hybrid DFT (HSE06) gives RbNaMgCl4 (P21/m, monoclinic) a computed E_g (direct) of 6.29 eV and a computed E_g (with SOC) of 6.27 eV.

DFT (r2SCAN) predicts that Pr3ReO7 (Cmcm, orthorhombic) (remark: 4f levels left out) has a computed E_g (direct) of 0.46 eV and a computed E_g (with SOC) of 0.35 eV.

hybrid DFT (HSE06) gives Cs3NbH8 (Cm) a computed E_g (direct) of 3.64 eV and a computed E_g (with SOC) of 3.63 eV.

hybrid DFT (HSE06) predicts that MgMn8Si10O30 (P1) has a computed E_g (direct) of 1.81 eV.

hybrid DFT (HSE06) gives BeMnSi2O6 (C2/c, monoclinic) a computed E_g (direct) of 5.08 eV.

hybrid DFT (HSE06) gives C7H5O2Cl (P-1, triclinic) a computed E_g (direct) of 4.20 eV and a computed E_g (with SOC) of 4.20 eV.

hybrid DFT (HSE06) predicts that NaCeAgSe3 (P21/m, monoclinic) has a computed E_g (direct) of 1.09 eV, a computed E_g (with SOC) of 0.86 eV and a computed direct band gap with SOC of 0.96 eV.

hybrid DFT (HSE06) predicts that TlCuHgS2 (P2/c, monoclinic) has a computed E_g (direct) of 1.64 eV, a computed E_g (with SOC) of 0.86 eV and a computed direct band gap with SOC of 1.57 eV.

hybrid DFT (HSE06) gives ZnZrCl6 (P-31c, trigonal) a computed E_g (direct) of 4.65 eV and a computed E_g (with SOC) of 4.60 eV.

DFT (r2SCAN) predicts that AgCd2(BO3)2 (P-1, triclinic) has a computed E_g (direct) of 0.86 eV.

hybrid DFT (HSE06) gives Ga2ZrBr6 (P21/c) a computed E_g (direct) of 2.83 eV and a computed E_g (with SOC) of 2.78 eV.

hybrid DFT (HSE06) predicts that Ba2Sc2O5 (Pnma) has a computed E_g (direct) of 4.16 eV and a computed E_g (with SOC) of 4.16 eV.

hybrid DFT (HSE06) predicts that Ba7Pt(BO3)6 (R-3) has a computed E_g (direct) of 4.31 eV, a computed E_g (with SOC) of 4.24 eV and a computed direct band gap with SOC of 4.26 eV.

hybrid DFT (HSE06) predicts that Fr2SnBrCl5 (I4mm, tetragonal) has a computed E_g (direct) of 3.46 eV, a computed E_g (with SOC) of 3.30 eV and a computed direct band gap with SOC of 3.30 eV.

hybrid DFT (HSE06) gives Ba3B6O11F2 (P21, monoclinic) a computed E_g (direct) of 7.08 eV and a computed E_g (with SOC) of 7.08 eV.

hybrid DFT (HSE06) predicts that Bi2SnF8 (C2/m, monoclinic) has a computed E_g (direct) of 5.66 eV, a computed E_g (with SOC) of 4.63 eV and a computed direct band gap with SOC of 5.00 eV.